Computed values

Crystal, Space group, Case, Method, Result
Ta5W4Cu, P4/mmm, "(1 1 0) face, 9.1 Å film", HSE06, DOS within ~0.2 eV of E_F 0.623 states/eV per atom
MgPtIn, F-43m, "(1 1 0) face, 11.1 Å film", PBEsol, DOS within ~0.2 eV of E_F 0.485 states/eV per atom
CaRuNiSi2, I-4m2, "(100) surface, 5.9 Å film", PBEsol, DOS within ~0.2 eV of E_F 0.647 states/eV per atom
NbMnCoGa, F-43m, "(1 1 0) face, 6.2 Å film", HISS, DOS within ~0.2 eV of E_F 0.323 states/eV per atom; electron spin polarization in an energy window around E_F 50.72 %; max. atomic spin moment m_s 4.192 μ_B
MgV5Ru6, Immm, "(0 0 1) face, 6.3 Å film", PBEsol, DOS within ~0.2 eV of E_F 1.102 states/eV per atom
theta-CuGa2, -, "(0 0 1) face, 11.5 Å film", LDA, DOS within ~0.2 eV of E_F 0.392 states/eV per atom
W6Ag, R-3, "(10-10) face, 6.9 Å film", HSE06, DOS within ~0.2 eV of E_F 0.614 states/eV per atom
GdAl, -, "film with its surfaces parallel to the (110) planes, about 8 Å thick, with Mg for the outermost Al", r2SCAN, DOS within ~0.2 eV of E_F 0.639 states/eV per atom; electron spin polarization in an energy window around E_F 0.86 %; max. atomic spin moment m_s 7.097 μ_B
TiAl5, C2/m, -, LDA, DOS within ~0.2 eV of E_F 0.703 states/eV per atom
Mg6InBi5, P-1, "(0 1 0) face, 19.6 Å film", PBEsol, DOS within ~0.2 eV of E_F 0.324 states/eV per atom
NbW2S4Te2, Cm, -, BEEF-vdW, DOS within ~0.2 eV of E_F 0.393 states/eV per atom
Ta2Ni3, P4/nmm, "(100) surface, 4.7 Å film", BLYP, DOS within ~0.2 eV of E_F 1.264 states/eV per atom
Y2Ge3, Immm, "(0 0 1) face, 4.2 Å film", HSE06, DOS within ~0.2 eV of E_F 0.876 states/eV per atom
Zn3Al, P4/mmm, "(1 1 0) face, 7.8 Å film", PBEsol, DOS within ~0.2 eV of E_F 0.404 states/eV per atom
Pd2Sn, P-62m, "(10-10) face, 12.8 Å film", r²SCAN+SOC, DOS within ~0.2 eV of E_F 0.300 states/eV per atom
TiRh3, -, "film with its surfaces parallel to the (111) planes, about 13 Å thick, with Ir for the outermost Rh", HSE06, DOS within ~0.2 eV of E_F 0.637 states/eV per atom